Relaxed structures from a DFT study of interstitial Te inside the layer in free-standing monolayer 2H-MoTe2

They can include metastable forms and reference structures, such as a clean host or a free molecule. Learned potentials proposed many of the starting structures, and made any amorphous part.

A slab (Mo36Te73), relaxed in rev-vdW-DF2:
109
Lattice="21.2289 0 0 -10.6145 18.3848 0 0 0 20" pbc="T T F"
Te 9.308 17.097 7.69
Te -1.766 5.232 8.123
Te 15.904 5.316 8.089
Te 3.432 14.236 8.123
Te 1.579 17.275 8.09
Te 3.545 2.05 8.171
Te 7.078 2.05 8.19
Te 10.628 2.028 8.195
Te 17.701 2.291 8.189
Te 1.754 5.104 8.205
Te 5.305 5.108 8.192
Te 8.851 5.103 8.192
Te 12.403 5.102 8.195
Te -3.527 8.239 8.191
Te 0.012 8.197 8.183
Te 3.545 8.168 8.179
Te 7.074 8.172 8.191
Te 10.609 8.166 8.189
Te 14.138 8.22 8.174
Te -5.294 11.242 8.178
Te -1.777 11.24 8.163
Te 1.752 11.213 8.183
Te 8.843 11.226 8.17
Te 12.409 11.217 8.178
Te 5.303 11.25 8.204
Te 10.731 14.208 8.196
Te -7.006 14.258 8.151
Te -3.537 14.285 8.178
Te -0.053 14.257 8.191
Te 5.096 17.231 8.19
Te -8.708 17.307 8.196
Te -5.279 17.351 8.179
Te -1.819 17.352 8.174
Te -0.036 1.987 8.272
Te 14.24 1.993 8.276
Te 7.106 14.359 8.271
Mo 3.611 0.02 9.998
Mo 7.07 -0.001 9.998
Mo 16.223 0.848 9.998
Mo 1.8 3.047 9.998
Mo 5.304 3.061 9.998
Mo 8.856 3.055 9.997
Mo 12.399 3.056 9.997
Mo -1.733 3.308 9.998
Mo 15.95 3.466 9.997
Mo 3.536 6.138 9.998
Mo 7.08 6.127 9.998
Mo 10.628 6.124 9.997
Mo -3.546 6.201 9.997
Mo -0.027 6.17 9.998
Mo 14.161 6.199 9.997
Mo -5.318 9.224 9.997
Mo -1.751 9.236 9.997
Mo 1.782 9.185 9.997
Mo 5.298 9.19 9.997
Mo 8.846 9.196 9.997
Mo 12.381 9.199 9.997
Mo -0.029 12.22 9.997
Mo 7.107 12.239 9.998
Mo 10.634 12.183 9.997
Mo -7.05 12.256 9.997
Mo -3.528 12.251 9.997
Mo 3.489 12.26 9.997
Mo -8.718 15.247 9.998
Mo 5.115 15.168 9.998
Mo -5.293 15.298 9.997
Mo -1.802 15.316 9.997
Mo 1.704 15.292 9.997
Mo 9.056 15.388 9.999
Te 7.942 17.885 10.001
Mo 3.203 18.162 9.998
Mo 10.662 18.167 9.999
Mo -0.058 18.342 9.997
Te -0.037 1.988 11.724
Te 14.24 1.994 11.719
Te 7.105 14.358 11.725
Te 3.546 2.05 11.826
Te 7.079 2.05 11.806
Te 10.628 2.028 11.799
Te 17.7 2.292 11.806
Te 1.754 5.104 11.791
Te 5.305 5.109 11.804
Te 8.852 5.103 11.803
Te 12.403 5.103 11.799
Te -3.527 8.239 11.803
Te 0.011 8.198 11.811
Te 3.544 8.168 11.816
Te 7.074 8.173 11.804
Te 10.61 8.166 11.805
Te 14.138 8.22 11.819
Te -5.294 11.242 11.816
Te -1.777 11.24 11.831
Te 1.752 11.213 11.811
Te 5.302 11.25 11.791
Te 8.843 11.225 11.825
Te 12.409 11.217 11.816
Te 10.732 14.208 11.8
Te -7.005 14.258 11.844
Te -3.537 14.285 11.816
Te -0.053 14.257 11.803
Te 5.095 17.231 11.806
Te -8.707 17.307 11.801
Te -5.279 17.35 11.816
Te -1.819 17.352 11.82
Te -1.767 5.232 11.872
Te 15.904 5.316 11.905
Te 3.431 14.235 11.872
Te 1.579 17.275 11.905
Te 9.31 17.095 12.31
